DFT results

Task: estimate the r²SCAN+U+rVV10 result for monoclinic cesium hexachlorotitanate(III) [C2/c].
Answer: hole mass (along c) 19 m_e and hole mass (along b) 40 m_e

Q: What does r²SCAN+rVV10 give for hexagonal ordered GaTe0.25Se0.75 [P6_3mc]?
A: The hole mass (in the ab plane) is 1.0 m_e and the hole mass (along c) is 0.17 m_e.

Task: estimate the r²SCAN+rVV10 result for tetragonal Tl3InAt4 [I4/mmm].
Answer: hole mass (in the ab plane) 0.25 m_e and hole mass (along c) 0.37 m_e

Task: estimate the r²SCAN+U result for triclinic SrMgCo(PO4)2 [P-1].
Answer: hole mass (at 20° from [110]) 50 m_e